{"compound": "Si", "system": "defect pair of a H interstitial and a substitutional Au dopant, charge +1, spin 1/2, about C1 symmetry, nucleus: Si with 3 Si at 2.32 to 2.39 Å and 1 Au at 2.36 Å, 4.01 Å from the atom with the most spin", "method": "DD-PBE0 on HSE06 geometries", "remark": "the isotropic part lacks core polarization", "isotropic hyperfine constant a(²⁹Si) [MHz]": -7.58, "anisotropic ²⁹Si hyperfine constant b (A∥ = a + 2b) [MHz]": -6.41}
{"compound": "4H-SiC", "system": "defect pair of O at the C position and B at the Si position, 4H polytype, charge 0, spin 1/2, on the hexagonal site of C and the quasi-cubic site of Si, about Cs symmetry, nucleus: Si with 1 O at 1.85 Å and 3 C at 1.85 to 1.86 Å, 3.6 Å from the atom with the most spin, mean of 2 alike", "method": "PBEsol on HSE06 geometries", "remark": "rough, as it's sensitive to the k-mesh; the isotropic part lacks core polarization", "isotropic hyperfine constant a(²⁹Si) [MHz]": -26.8, "anisotropic ²⁹Si hyperfine constant b (A∥ = a + 2b) [MHz]": -4.77}
{"compound": "alpha-quartz SiO2", "space_group": "P3221", "system": "Pt interstitial, charge +1, spin 1/2, about C2 symmetry, nucleus: Si with 4 O at 1.59 to 1.67 Å, 2.78 Å from the atom with the most spin, mean of 2 alike", "method": "DD-PBE0 on HSE06 geometries", "remark": "the isotropic part lacks core polarization", "isotropic hyperfine constant a(²⁹Si) [MHz]": 2.85, "anisotropic ²⁹Si hyperfine constant b (A∥ = a + 2b) [MHz]": -0.47}
{"compound": "β-Si3N4", "system": "Si vacancy defect, charge -1, spin 1/2, about C1 symmetry, nucleus: Si with 4 N at 1.73 to 1.74 Å, 3.92 Å from the atom with the most spin", "method": "PBEsol on HSE06 geometries", "remark": "the isotropic part lacks core polarization", "isotropic hyperfine constant a(²⁹Si) [MHz]": 3.40, "anisotropic ²⁹Si hyperfine constant b (A∥ = a + 2b) [MHz]": -0.48}
{"compound": "sinoite (Si2N2O)", "system": "Zn at the Si position, charge 0, spin 1, about C1 symmetry, nucleus: Si with 1 O at 1.61 Å and 3 N at 1.71 to 1.74 Å, 1.74 Å from the atom with the most spin", "method": "HSE06", "remark": "the isotropic part lacks core polarization", "isotropic hyperfine constant a(²⁹Si) [MHz]": 14.7, "anisotropic ²⁹Si hyperfine constant b (A∥ = a + 2b) [MHz]": 0.17}
{"compound": "zinc-blende SiGe", "space_group": "F-43m", "system": "vacancy of Ge, an ordered alloy, charge -2, spin 1, about D2d symmetry, nucleus: Si with 4 Ge at 2.40 to 2.44 Å, 4.24 Å from the atom with the most spin, mean of 4 alike", "method": "PBEsol on HSE06 geometries", "remark": "a lower, rearranged state exists; the state is in doubt; the isotropic part lacks core polarization", "isotropic hyperfine constant a(²⁹Si) [MHz]": -12.8, "anisotropic ²⁹Si hyperfine constant b (A∥ = a + 2b) [MHz]": -2.08}